PbHfBa₂O₆ (space group P4/mmm)
functional: MACE-MPA-0 (machine-learned potential)
enthalpy of formation: -2.7 eV/atom